PBEsol, harmonic predicts that Zr$_7$Sr$_2$O$_{16}$ (P$\bar{1}$, triclinic) has a lowest non-acoustic phonon frequency at Γ using the PBEsol functional (negative values denote imaginary modes) of 102 cm⁻¹, a PBEsol maximum zone-center phonon frequency without the nonanalytic term of 734 cm⁻¹, a PBEsol frequency of the softest cell-doubling mode (negative values denote imaginary modes) of 43 cm⁻¹, a PBEsol minimum phonon frequency ω$_{min}$ (negative if imaginary, otherwise set to 0) of 0 cm⁻¹, a maximum phonon frequency (PBEsol) of 739 cm⁻¹ and an average phonon wavenumber in GGA-PBEsol of 344 cm⁻¹.
linear response in r²SCAN predicts that Nb$_2$SiC (P6$_3$/mmc, hexagonal) (spin-orbit: if heavy) has an electron-phonon coupling constant of 0.36.
r²SCAN+rVV10 gives NO$_2$F(221) surface (Cmc2$_1$, orthorhombic) a specific surface energy of 0.1 J/m^2.
HSE gives In$_8$Te$_{12}$S$_3$ (C2/c, monoclinic) a theoretical smallest direct gap of 1.64 eV and a theoretical energy gap including spin-orbit interaction of 1.55 eV.